FeB-type LaSi in Pnma by rev-vdW-DF2 -> net magnetization 0.00 Bohr magnetons per atom